Simulation summary

## Bi2Se2S (R3m, rhombohedral), vanadium-for-Bi substitution, position 3a, x/a = 0, y/b = 0, z/c = 0.2
r2SCAN+rVV10 with HSE06 band edges results
zero phonon line (electron capture at charge +1): 0.64 eV
relaxation energy (electron capture at charge +1): 0.30 eV
mean phonon energy (electron capture at charge +1): 31 meV
lower bound on the Huang Rhys factor (electron capture at charge +1): 9.6
classical barrier to nonradiative capture (electron capture at charge +1): 0.10 eV
emission peak if radiative (electron capture at charge +1): 0.35 eV

## Ba12Cl5F19 (P-62m, hexagonal), (11-20) slab, outermost layer Cl2F, subsurface 2 F and, on the other side, outermost layer 2 F, subsurface 2 Cl
r²SCAN results
mean surface energy: 0.41 J/m²
filled surface states above valence top: 0.61 eV
empty surface states below conduction bottom: 0.24 eV
mean tensile surface stress averaged over directions: 0.8 N/m

## Cu2ZrTe2Se (C2/m), (100) surface, ending in Cu over TeSe
r²SCAN results
outer atoms move out from slab middle (Cu): -0.33 Å

## SbO(AsO4) (P2_12_12_1, orthorhombic), missing O atom (VO), Wyckoff site 4a, (x, y, z) = (0.19, 0.02, 0.81), atomic chemical potentials minimizing the defect formation energy
r2SCAN with HSE06 band edges results
formation energy with Fermi level at valence band top (charge +2): -3.00 eV
formation energy with Fermi level at valence band top (charge +1): -0.18 eV
formation energy with Fermi level at valence band top (charge 0): 1.26 eV
formation energy with Fermi level at valence band top (charge -1): 4.84 eV
formation energy with Fermi level at valence band top (charge -2): 8.85 eV

## zinc-blende GaP (F-43m), O on P's site next to Si on Ga's site
HSE06 results
binding energy (positive if they attract) (Fermi level at the valence band's top): -0.03 eV
binding energy (positive if they attract) (Fermi level at mid-gap): 0.38 eV
binding energy (positive if they attract) (between neutral defects): 1.76 eV

## As2Se2S (C2/m), neutral As vacancy, site 4i at 0.11 0 0.42, As-rich
r2SCAN+rVV10 results
remark: ends as Se on As's site beside a vacancy of Se
formation energy: 1.43 eV

## BaNi2Ga (R-3m, rhombohedral), (10-14) slab, outermost layer Ni, subsurface BaGa
r²SCAN results
work function: 2.86 eV

## β-Si3N4, C–Ge defect pair (CN–GeSi)
HSE06 results
remark: some electrons of C_N–Ge_Si(-3) may be the host's own
binding energy (positive if they attract) (C_N(-1) + Ge_Si(-2) → C_N–Ge_Si(-3)): -1.01 eV

## double perovskite Sr2CaWO6 (P2_1/c, monoclinic), Li-for-Ca substitution (LiCa)
r2SCAN with HSE06 band edges results
emission width at 300 K (electron capture at charge 0): 0.71 eV

## Ba2CaPd3O6 (Fmmm), (010) surface, ending in half a plane of Ba over Ba, from the bulk band edges
HSE06 results
ionization potential: 2.63 eV

## rutile HfO2 (P42/mnm), O vacancy
HSE06 results
remark: further charges may be stable
transition level above valence band (+2/+1): 3.34 eV
transition level below conduction band (+2/+1): 2.30 eV
transition level above valence band (+1/0): 4.05 eV
transition level below conduction band (+1/0): 1.59 eV

## Ga0.364Al0.636As (F-43m), random alloy
r²SCAN results
mean nearest neighbour distances (Ga–As): 2.46 Å
mean nearest neighbour distances (Al–As): 2.46 Å

## Sc3CoGa5 (P-62m, hexagonal), dilute limit of Zr doping
r²SCAN results
remark: it replaces Sc
heat of solution at saturation: -0.17 eV
change of volume: -0.3 Å³ per solute atom

## AgZnPO4 (P2_1/c, monoclinic), interstitial Ag (Ag_{i})
HSE06 results
transition level above valence band (+1/0): 3.00 eV
transition level below conduction band (+1/0): 0.59 eV
transition level above valence band (0/-1): 3.05 eV
transition level below conduction band (0/-1): 0.54 eV

## WFeB (Pnma, orthorhombic), dilute limit of Mn doping
r²SCAN results
remark: it replaces Fe
heat of solution at saturation: 0.08 eV
change of volume: 0.4 Å³ per solute atom
solute moment: 1.9 μB

## Ba2SrSeO6 (Fm-3m), F on O's site
r2SCAN with HSE06 band edges results
zero phonon line (hole capture at charge 0): 2.98 eV
relaxation energy (hole capture at charge 0): 1.55 eV
mean phonon energy (hole capture at charge 0): 62 meV
lower bound on the Huang Rhys factor (hole capture at charge 0): 24.9
classical barrier to nonradiative capture (hole capture at charge 0): 0.33 eV
emission peak if radiative (hole capture at charge 0): 1.43 eV